Calculated properties

At the optB88-vdW level, K3AgTe (P6_3/m) (remark: doubtful: it includes the strain energy of another functional's geometry) shows a formation energy per atom of -0.7 eV atom⁻¹. At the PBEsol level, SnGe3 (R-3m) shows a formation energy per atom of 0.0 eV atom⁻¹. At the optB88-vdW level, Y3RhGa3Si2 (P-62m) shows a formation energy per atom of -0.8 eV atom⁻¹. According to r²SCAN, LiSrSb (P4/nmm) has a formation energy per atom of -1.1 eV atom⁻¹. According to r²SCAN+SOC, Pt3Cd2Cu (P-3m1) has a formation energy per atom of -0.2 eV atom⁻¹. At the PBEsol level, SrSn5 (P6/mmm) shows a formation energy per atom of -0.3 eV atom⁻¹. At the HSE06 level, Ca2Mg2SeS3 (Amm2) shows a formation energy per atom of -1.8 eV atom⁻¹. At the PBEsol level, ScTaP2 (I41/amd) shows a formation energy per atom of -1.1 eV atom⁻¹. At the SevenNet-l3i5 (machine-learned potential) level, YAuSn (P6_3mc) shows a formation energy per atom of -0.8 eV atom⁻¹. At the r²SCAN+SOC level, Ta4V2C3 (P3m1) shows a formation energy per atom of -0.6 eV atom⁻¹. At the PBEsol level, Cd2Ge2P3Sb (C2) shows a formation energy per atom of 0.0 eV atom⁻¹. At the TM level, PtAgCu2 (Fm-3m) shows a formation energy per atom of 0.0 eV atom⁻¹. At the r²SCAN level, YGa4N5 (I4/m) shows a formation energy per atom of -0.5 eV atom⁻¹. According to PET-OMAD-S+D3(BJ) (machine-learned potential), Al3Tl2P3S3 (Pm) has a formation energy per atom of -0.4 eV atom⁻¹. At the HSE06 level, Pt2CdB (P-3m1) shows a formation energy per atom of -0.3 eV atom⁻¹. According to r²SCAN+rVV10, PbTaNbO6 (Cm) has a formation energy per atom of -2.7 eV atom⁻¹. According to optB88-vdW, Ag2Ni3As (R-3m) has a formation energy per atom of 0.0 eV atom⁻¹. At the r²SCAN level, In6P3AsSb2 (P3m1) shows a formation energy per atom of -0.3 eV atom⁻¹. According to PBEsol, Cu3NbS3Se (R3m) has a formation energy per atom of -0.6 eV atom⁻¹. At the HSE06 level, BaMg2ZnGa (I4mm) shows a formation energy per atom of -0.2 eV atom⁻¹. At the BEEF-vdW level, silver bismuthate (C2/m) shows a formation energy per atom of -0.7 eV atom⁻¹. At the r²SCAN level, Zn3SeTe2 (Cc) shows a formation energy per atom of -0.6 eV atom⁻¹. According to PBEsol, Rb2TlInBr4 (P2/m) has a formation energy per atom of -1.3 eV atom⁻¹. According to HSE06, MgZnTh2N4 (Pmm2) has a formation energy per atom of -1.1 eV atom⁻¹. At the HSE06 level, Sc2MgZn (P4/mmm) (remark: doubtful: it includes the strain energy of another functional's geometry) shows a formation energy per atom of -0.2 eV atom⁻¹. At the MACE-MPA-0 (machine-learned potential) level, KGaSnS4 (I-4) shows a formation energy per atom of -0.7 eV atom⁻¹. At the LDA level, Sn4N (Cmmm) shows a formation energy per atom of 0.2 eV atom⁻¹. At the r²SCAN+rVV10+SOC level, Zr3Au2Ga (P4/mmm) shows a formation energy per atom of -0.6 eV atom⁻¹. At the BEEF-vdW level, Hf4S2Se5Te (P3m1) shows a formation energy per atom of -1.3 eV atom⁻¹. Experiment gives PbWO4 (I41/a) a formation enthalpy of -268.1 kcal/mol (stolzite). According to N12, scheelite-type lead tungstate has a formation energy per atom of -1.9 eV atom⁻¹. At the SOGGA level, Co9Al2Ga (Immm) shows a formation energy per atom of -0.2 eV atom⁻¹. According to MACE-MPA-0 (machine-learned potential), Cu2AgZn (P4/mmm) has a formation energy per atom of 0.0 eV atom⁻¹.